{"formula": "Sb4SeS5", "sg": "P1, triclinic", "case": "neutral V_{Sb} center (site 4 of 4), 30-atom simulation cell", "xc": "PBE+D3(BJ)", "average outward displacement of the defect's nearest neighbors [Å]": 0.023, "max. displacement of host atoms [Å]": 0.171}
{"formula": "GeBiSbTe4", "sg": "R3m, rhombohedral", "case": "neutral V_{Sb} center, 28-atom simulation cell", "xc": "rev-vdW-DF2", "average outward displacement of the defect's nearest neighbors [Å]": -0.041, "max. displacement of host atoms [Å]": 0.404}
{"formula": "HfTe2 (hafnium ditelluride)", "sg": "P-3m1, trigonal", "case": "neutral V_{Te} center, 27-atom simulation cell", "xc": "PBE+D3(BJ)", "average outward displacement of the defect's nearest neighbors [Å]": 0.293, "max. displacement of host atoms [Å]": 0.298}
{"formula": "β-Si3N4", "sg": "P63/m", "case": "neutral N-on-Si antisite, 28-atom cell", "xc": "PBE", "average outward displacement of the defect's nearest neighbors [Å]": -0.025, "max. displacement of host atoms [Å]": 0.230}
{"formula": "MoCrS2Se2", "sg": "P3m1", "case": "neutral Se vacancy (next to 3 Cr), 24-atom cell", "xc": "rev-vdW-DF2", "remark": "doubtful", "average outward displacement of the defect's nearest neighbors [Å]": 0.172, "max. displacement of host atoms [Å]": 0.288}
{"formula": "LiGe2N3", "sg": "Cmc21, orthorhombic", "case": "neutral V_{Ge} center, 36-atom simulation cell", "xc": "r2SCAN", "average outward displacement of the defect's nearest neighbors [Å]": 0.133, "max. displacement of host atoms [Å]": 0.216}
{"formula": "Ge5Si11", "sg": "Pm, monoclinic", "case": "neutral V_{Si} center (site 1 of 11), 32-atom simulation cell", "xc": "PBEsol", "average outward displacement of the defect's nearest neighbors [Å]": -0.236, "max. displacement of host atoms [Å]": 0.337}
{"formula": "Zr4Al3", "sg": "Cmmm", "case": "neutral Zr-on-Al antisite, 28-atom cell", "xc": "PBE", "average outward displacement of the defect's nearest neighbors [Å]": 0.036, "max. displacement of host atoms [Å]": 0.059}
{"formula": "TaWSSe3", "sg": "P3m1, trigonal", "case": "neutral V_{Ta} center, 24-atom simulation cell", "xc": "r²SCAN+D3(BJ)", "average outward displacement of the defect's nearest neighbors [Å]": 0.020, "max. displacement of host atoms [Å]": 0.099}
{"formula": "Ge2Si", "sg": "I-4m2, tetragonal", "case": "neutral V_{Si} center, 30-atom simulation cell", "xc": "PBE", "average outward displacement of the defect's nearest neighbors [Å]": -0.276, "max. displacement of host atoms [Å]": 0.323}
{"formula": "NiCu3", "sg": "Cmmm, orthorhombic", "case": "neutral V_{Cu} center (next to 10 Cu and 2 Ni), 32-atom simulation cell", "xc": "PBEsol", "average outward displacement of the defect's nearest neighbors [Å]": -0.030, "max. displacement of host atoms [Å]": 0.035}
{"formula": "MgSn3O4", "sg": "Pmm2, orthorhombic", "case": "neutral Mg_{Sn} center (site 2 of 2), 32-atom simulation cell", "xc": "r²SCAN+D3(BJ)", "average outward displacement of the defect's nearest neighbors [Å]": 0.011, "max. displacement of host atoms [Å]": 0.303}